Calculated properties

| formula | symmetry | functional | result |
|---|---|---|---|
| KPaP2 | No. 166 | r2SCAN+rVV10 | nearest neighbours (Pa–P) 2.76 Å; nearest neighbours (K–P) 3.32 Å |
| LaCeAg2O2Se2 | No. 99 | r²SCAN | nearest neighbours (Ce–O) 2.37 Å; nearest neighbours (La–O) 2.39 Å; nearest neighbours (Ag–Se) 2.77 Å |
| ThSnN | P4/nmm | r²SCAN | nearest neighbours (Th–N) 2.34 Å; nearest neighbours (Sn–Sn) 3.12 Å |
| Sr2PdZn3Ge4 | No. 115 | r²SCAN | nearest neighbours (Zn–Ge) 2.51 Å; nearest neighbours (Pd–Ge) 2.56 Å; nearest neighbours (Sr–Zn) 3.34 Å |
| FePd4Pt3 | No. 59 | r²SCAN | nearest neighbours (Pt–Pt) 2.69 Å; nearest neighbours (Fe–Pt) 2.70 Å; nearest neighbours (Fe–Pd) 2.74 Å; nearest neighbours (Pd–Pt) 2.74 Å; nearest neighbours (Pd–Pd) 2.75 Å |
| Ba3Pd2Ga9 | No. 71 | r²SCAN | nearest neighbours (Pd–Ga) 2.53 Å; nearest neighbours (Ga–Ga) 2.67 Å; nearest neighbours (Ba–Ga) 3.37 Å |
| Y2Pt6ZnB | No. 166 | r²SCAN | nearest neighbours (Pt–B) 2.09 Å; nearest neighbours (Pt–Zn) 2.52 Å; nearest neighbours (Y–Pt) 3.00 Å |
| Y6Ir5 | No. 71 | r²SCAN | nearest neighbours (Y–Ir) 2.94 Å |
| Er3Ni6Ga2 | Im-3m | r²SCAN | nearest neighbours (Ni–Ga) 2.44 Å; nearest neighbours (Er–Ni) 2.72 Å |
| LaCu6Al6 | Immm | r²SCAN | nearest neighbours (Cu–Cu) 2.51 Å; nearest neighbours (Cu–Al) 2.53 Å; nearest neighbours (Al–Al) 2.62 Å; nearest neighbours (La–Al) 3.03 Å |
| Ni2S3 (nickel(III) sulfide) | No. 148 | r²SCAN | nearest neighbours (Ni–S) 2.27 Å |
| RbErBeSe3 | Cmcm | r2SCAN+rVV10 | nearest neighbours (Be–Se) 2.22 Å; nearest neighbours (Er–Se) 2.78 Å; nearest neighbours (Rb–Se) 3.43 Å |